Simulation summary

r2SCAN run on amorphous InGaZnO4 (cooled at 3 K/ps), O atom (bonded to 3 Ga; 3.74 Å from the defect) at an O vacancy holding two H (charge 0; as two H on metals; the missing O was bonded to 1 In, 1 Ga and 2 Zn; nearest metals Ga at 1.9 Å, Zn at 2.2 Å, In at 2.4 Å, Zn at 2.5 Å and Ga at 3.5 Å) (remark: such values missed their lab check; a learned potential made the glass) finished: quadrupole coupling C_Q of ¹⁷O = 4.07 MHz, field-gradient asymmetry η = 0.56